Computed values

r2SCAN meta-GGA gives YRh2Pb [Fm-3m] a magnetic moment of 0.21 μB/atom.
r2SCAN meta-GGA gives KAgF<sub>2</sub> [I4<sub>1</sub>/amd, no. 141] a magnetic moment of 0.00 μB/atom.
DFT (PBEsol) gives UNiBi<sub>2</sub> [P4/nmm, no. 129] a magnetic moment of 0.00 μB/atom.
r2SCAN meta-GGA predicts that Ba<sub>3</sub>La<sub>2</sub>Al<sub>2</sub>O<sub>7</sub>(O<sub>2</sub>)<sub>2</sub> [I4/mmm, no. 139] has a magnetic moment of 0.00 μB/atom.
rev-vdW-DF2 predicts that AsF5 [P63/mmc] has a magnetic moment of 0.00 μB/atom.
r2SCAN meta-GGA gives LaOsO4 [P2/c] a magnetic moment of 0.00 μB/atom.
r2SCAN meta-GGA gives lithium molybdenum selenide [Pcca, no. 54] a magnetic moment of 0.00 μB/atom.
DFT (PBE) predicts that W<sub>4</sub>GeTe [Pmma, no. 51] has a magnetic moment of 0.00 μB/atom.